Calculated properties

[HSE06 hybrid DFT] CuIrNiS4 (Imma), neutral Ni-on-Ir antisite (Ni_Ir), cell size N_atoms = 28: electronic DOS in a window of about ±0.4 eV centered on the Fermi energy = 0.248 states/eV per atom
[DFT (PBEsol)] PdAu3In2 (C2/m), (100) surface, 12.0 Å film: electronic DOS in a window of about ±0.2 eV centered on the Fermi energy = 0.328 states/eV per atom